First-principles data

At the r2SCAN level, a two-dimensional crystal of F8SiSn shows a CBM depth below vacuum of 6.11 eV.
At the PBE0@PBE level, a sheet of Ge2BiSb3Te8 (remark: doubtful) shows a CBM depth below vacuum of 3.80 eV.
At the TPSS level, a two-dimensional crystal of MoO3 shows a CBM depth below vacuum of 6.80 eV.
According to r²SCAN+SOC, a two-dimensional crystal of Se3TeW2 (+0.8% equibiaxial in-plane strain) (remark: doubtful) has a CBM depth below vacuum of 3.62 eV.
According to r2SCAN, a two-dimensional crystal of HfSSe has a CBM depth below vacuum of 4.96 eV.
According to rev-vdW-DF2, a two-dimensional crystal of Ge4SSeTe2 (+0.8% equibiaxial in-plane strain) has a CBM depth below vacuum of 3.90 eV.
According to HSEsol, a two-dimensional crystal of Ge2SSe (+1% equibiaxial in-plane strain) has a CBM depth below vacuum of 3.26 eV.
According to TPSS, a sheet of CdBr2 (on the lattice of HgBr2) has a CBM depth below vacuum of 4.06 eV.
At the PBE0@PBE level, a two-dimensional crystal of GaInSSe (remark: doubtful) shows a CBM depth below vacuum of 3.68 eV.
At the PBE level, a sheet of PbSe (on the lattice of SnSe) (remark: doubtful: a control may not isolate what it is meant to, or may not be quite as described) shows a CBM depth below vacuum of 3.33 eV.
According to HSE06+D3(BJ), a two-dimensional crystal of Bi2Sb2SeTe5 (+1.5% uniaxial strain along the shortest lattice vector) has a CBM depth below vacuum of 4.44 eV.
At the WC level, a sheet of PtSe2 shows a CBM depth below vacuum of 4.42 eV.
At the rev-vdW-DF2 level, a two-dimensional crystal of Sc2Se4Sn (remark: doubtful) shows a CBM depth below vacuum of 5.11 eV.
At the PBE level, a two-dimensional crystal of SSeSn2 (in the Ge2SSe lattice) shows a CBM depth below vacuum of 3.51 eV.
According to PBEsol, a two-dimensional crystal of BiSbTe3 has a CBM depth below vacuum of 4.56 eV.
According to r²SCAN+rVV10, a sheet of ZrSSe has a CBM depth below vacuum of 5.31 eV.
At the HSE06 level, a sheet of BiSbSe2Te (+2% uniaxial strain along a shortest lattice vector) (remark: doubtful) shows a CBM depth below vacuum of 4.74 eV.
According to HSEsol, a two-dimensional crystal of Sc2SeTe2 has a CBM depth below vacuum of 4.44 eV.
According to HSE06@PBE, a two-dimensional crystal of MoSe4W (-0.75% in-plane uniaxial strain perpendicular to the shortest lattice vector) has a CBM depth below vacuum of 3.26 eV.
At the PBE level, a sheet of PbSnCl4 (on the lattice of PbSnBr4) shows a CBM depth below vacuum of 4.40 eV.
At the PBEsol level, a sheet of SnPtSe2S2 (+3% biaxial strain in its plane) shows a CBM depth below vacuum of 4.77 eV.
According to PBE, a two-dimensional crystal of BrNPb2 has a CBM depth below vacuum of 4.70 eV.
At the PBEsol level, a two-dimensional crystal of InSe shows a CBM depth below vacuum of 4.59 eV.
According to HSE06@PBE, a two-dimensional crystal of I3Sb (+0.8% equibiaxial in-plane strain) has a CBM depth below vacuum of 3.79 eV.
According to HSE06@PBE, a sheet of Ga2SeS (remark: doubtful) has a CBM depth below vacuum of 3.86 eV.
According to PW91, a two-dimensional crystal of Al3GaIn2S9 (remark: doubtful) has a CBM depth below vacuum of 5.24 eV.
According to PBE0@PBE, a two-dimensional crystal of AsSSbTe2 (-1% equibiaxial in-plane strain) has a CBM depth below vacuum of 3.59 eV.
At the PBE level, a two-dimensional crystal of CdI2 shows a CBM depth below vacuum of 3.92 eV.
At the PBEsol level, a two-dimensional crystal of InS (uniaxial strain of +1.5% in the sheet plane, transverse to the shortest primitive vector, no Poisson relaxation) shows a CBM depth below vacuum of 4.84 eV.
According to r2SCAN, a two-dimensional crystal of BiS3Sb (in the BiSbSe3 lattice) (remark: doubtful) has a CBM depth below vacuum of 5.61 eV.
According to revPBE, a sheet of HAlO2 (+2.4% uniaxial strain in its plane, at right angles to a shortest lattice vector) has a CBM depth below vacuum of 1.10 eV.
At the PBE level, a two-dimensional crystal of S2Zr shows a CBM depth below vacuum of 5.27 eV.